CsHgUBr6 in P-31c by r²SCAN+U -> electric field gradient V_zz at Hg 2.17 ×10²¹ V/m², Hg-site field-gradient asymmetry parameter 0.01
Ba4Sr3Ag in P4/mmm by r2SCAN -> electric field gradient V_zz at Ag 1.62 ×10²¹ V/m²
LiY2Si2 in P4/mbm by r2SCAN -> electric field gradient V_zz at Li 0.08 ×10²¹ V/m², Li-site field-gradient asymmetry parameter 0.00, magnitude of the Li quadrupole coupling constant 0.074 MHz, highest pure quadrupole resonance frequency of lithium 0.037 MHz, electric field gradient V_zz at Y 6.16 ×10²¹ V/m², Y-site field-gradient asymmetry parameter 0.53
SrPtCuGe2 in I-4m2 by r2SCAN -> electric field gradient V_zz at Pt 1.56 ×10²¹ V/m², Pt-site field-gradient asymmetry parameter 0.00
Zr2TiPt in P4/mmm by r2SCAN -> electric field gradient V_zz at Pt -30.8 ×10²¹ V/m², Pt-site field-gradient asymmetry parameter 0.00
Pd8Pt2Cu in C2/m by r2SCAN -> electric field gradient V_zz at Pt -2.38 ×10²¹ V/m², Pt-site field-gradient asymmetry parameter 0.14
SrAu4Al2 in I4/mmm by r2SCAN -> electric field gradient V_zz at Au 15.4 ×10²¹ V/m², Au-site field-gradient asymmetry parameter 0.28
RbLiHg2Cl6 in R-3 by r²SCAN+rVV10 -> electric field gradient V_zz at Hg 3.87 ×10²¹ V/m², Hg-site field-gradient asymmetry parameter 0.00, magnitude of the Hg quadrupole coupling constant 36.2 MHz, highest pure quadrupole resonance frequency of mercury 18.1 MHz
C16H20AuN4NaO4S6 in P-1 by r²SCAN+rVV10 -> electric field gradient V_zz at Au 18.5 ×10²¹ V/m², Au-site field-gradient asymmetry parameter 0.68
Y3AuC in Pnma by r2SCAN -> electric field gradient V_zz at Au -7.99 ×10²¹ V/m², Au-site field-gradient asymmetry parameter 0.68, magnitude of the Au quadrupole coupling constant 106 MHz, highest pure quadrupole resonance frequency of gold 56.8 MHz
CaPtZn2 in Pnma by r2SCAN -> electric field gradient V_zz at Pt 25.7 ×10²¹ V/m², Pt-site field-gradient asymmetry parameter 0.24
K3Ag3HgBr8 in R-3m by r²SCAN+rVV10 -> electric field gradient V_zz at Hg 3.75 ×10²¹ V/m², Hg-site field-gradient asymmetry parameter 0.00, magnitude of the Hg quadrupole coupling constant 35.1 MHz, highest pure quadrupole resonance frequency of mercury 17.6 MHz
MgRhAu2 in I4/mmm by r2SCAN -> electric field gradient V_zz at Au 2.01 ×10²¹ V/m², Au-site field-gradient asymmetry parameter 0.00, magnitude of the Au quadrupole coupling constant 26.6 MHz, highest pure quadrupole resonance frequency of gold 13.3 MHz
Ba6IrPdAg2 in R3 by r2SCAN -> electric field gradient V_zz at Ir -1.04 ×10²¹ V/m², Ir-site field-gradient asymmetry parameter 0.00, magnitude of the Ir quadrupole coupling constant 20.6 MHz, highest pure quadrupole resonance frequency of iridium 10.3 MHz
Lu3Ir2Ge3 in Cmcm by r2SCAN -> electric field gradient V_zz at Ir 26.4 ×10²¹ V/m², Ir-site field-gradient asymmetry parameter 0.05, magnitude of the Ir quadrupole coupling constant 521 MHz, highest pure quadrupole resonance frequency of iridium 260 MHz
Ta2Ru3Pt3 in Pmmm by r2SCAN -> electric field gradient V_zz at Ta 1.12 ×10²¹ V/m², Ta-site field-gradient asymmetry parameter 0.38, magnitude of the Ta quadrupole coupling constant 85.8 MHz, highest pure quadrupole resonance frequency of tantalum 18.1 MHz